Pb2CdI6 (P-31m), sheet, 2 layers by r2SCAN+rVV10 → ionization potential 6.5 eV
Nb-V-Mo compound Nb2VMo (No. 225), (110) slab, 4.5 Å film by r²SCAN → surface energy 2.6 J/m2
C14 TaCo2 (No. 194), Sn substituting for Co (site 2 of 2), 1 in 24 by GGA-PBEsol → density of states within about 0.4 eV of the Fermi level 1.341 states/eV per atom, net spin moment of the cell 0.000 μB, largest spin moment on one atom 0.000 μB
Rh-Al-Pt compound Rh3Al2Pt22 (No. 1), close pair by HSE → density of states within about 0.4 eV of the Fermi level 0.929 states/eV per atom
Nb2CrRu (P4/mmm), (110) surface, 8.7 Å film by WC → calculated band gap 0.0 eV
palladium aluminum antimonide Pd8Al2Sb (No. 12), (100) slab, 13.2 Å film by r2SCAN+SOC (remark: doubtful: it includes the strain energy of another functional's geometry) → surface energy 1.6 J/m2
cobalt selenide Co2Se3 (No. 167), (0001) slab, 7.7 Å film by HSE (remark: doubtful: it includes the strain energy of another functional's geometry) → surface energy 0.2 J/m2
zirconium ruthenium silicide ZrRu2Si2 (No. 139), (100) slab, 6.1 Å film by MACE-MPA-0 (machine-learned potential) → surface energy 2.1 J/m2
cesium sodium manganese hydride Cs2NaMnH6 (No. 164), neutral Cs self-interstitial, 60-atom cell by HISS → net spin moment of the cell 13 μB, largest spin moment on one atom 1.898 μB
tantalum niobium oxide TaNbO5 (No. 9), neutral H interstitial, 28-atom cell by r²SCAN → net spin moment of the cell 1 μB, largest spin moment on one atom 0.351 μB
tungsten hafnium titanium sulfide WHfTiS6 (No. 149) by DFT-LDA → calculated band gap 0.0 eV
indium selenide In5Se6 (No. 12), Cd substituting for In (site 2 of 3), 1 in 15 by HSE → substitution energy -0.2 eV
Rb2HgGeSe4(100) surface (No. 82), 15.5 Å film by r²SCAN → calculated band gap 1.7 eV
magnesium mercury zinc sulfide MgHgZnS3 (No. 44), (010) slab, 8.0 Å film by HSE → ionization potential 6.4 eV
Ir-Co-Pt compound Ir2CoPt (No. 99), (110) slab, 3.8 Å film by r²SCAN (remark: doubtful: it includes the strain energy of another functional's geometry) → surface energy 2.6 J/m2
titanium selenide Ti5Se4 (No. 87), Te substituting for Se, 1 in 12 by DFT-LDA (remark: doubtful: it includes the strain energy of another functional's geometry) → substitution energy 1.1 eV
L12 PtCu3, Fe substituting for Pt, 1 in 8 by GGA-PBEsol → density of states within about 0.4 eV of the Fermi level 0.503 states/eV per atom, spin polarisation near the Fermi level -23.82 %, net spin moment of the cell 3.306 μB, largest spin moment on one atom 2.920 μB
Pd-Au-Cu compound Pd4Au2Cu5 (No. 12), (100) slab, 19.2 Å film by r²SCAN → surface energy 1.7 J/m2
Ni-Ga-Bi compound Ni5GaBi (No. 123), In substituting for Bi, 1 in 4 by HSE → density of states within about 0.4 eV of the Fermi level 0.430 states/eV per atom
yttrium ruthenium indium germanide Y3RuIn3Ge2 (No. 189) by PBEsol+DMFT → largest lasting moment of a d shell in the paramagnet 0.054 μB, largest instantaneous moment of a d shell 1.451 μB, mass enhancement of the quasiparticles 1.037
magnesium boride MgB4 (No. 62), Cr substituting for Mg, 1 in 8 by mBJ → net spin moment of the cell 4.074 μB, largest spin moment on one atom 3.564 μB
cesium sodium indium hydride Cs2NaInH6 (No. 225), Sr substituting for Cs, 1 in 8 by HSE → calculated widest gap near the Fermi level 1.951 eV, calculated gap between filled and empty levels 0.000 eV
Nb-Rh compound NbRh, (001)-cut slab, about 11 Å thick, with V for the outermost Nb by HISS → density of states within about 0.2 eV of the Fermi level 0.445 states/eV per atom, spin polarisation near the Fermi level 12.76 %, largest spin moment on one atom 2.431 μB
beryllium zinc selenide BeZnSe2 (No. 31) by HSE → volume 20 Å³/atom
Ga6PSb5 (C2) by PBE0-1/3 → calculated band gap 2.1 eV
tetradymite-type Bi2Te2Se (No. 166), Ir substituting for Bi, 1 in 14 by r2SCAN+rVV10 → substitution energy 1.1 eV
MoSi2-type Au2Al (No. 139) by rev-vdW-DF2 → density of states within about 0.4 eV of the Fermi level 0.241 states/eV per atom
Ir4Co (R-3m) by PET-OMat-S (machine-learned potential) → lowest optical phonon at the zone centre (negative if imaginary) 68.31 cm⁻¹
Ti3Ge2 (P4/mbm), (100) surface, 6.7 Å film by GGA-PBEsol → surface energy 2.5 J/m2
Y2GeCl2 (No. 166), 2D sheet, 3 layers by r2SCAN+D3(BJ) → calculated smallest direct gap 0.789 eV
KAg3ZrSe2S2 (No. 35) by HSE → calculated band gap 2.2 eV
rubidium oxide Rb2O (No. 166), (11-20) slab, 4.2 Å film by GGA-PBEsol → mean distance to the nearest neighbour 2.542 Å, distance between the film's outermost nuclei 2.932 Å, shortest distance between two atoms 2.500 Å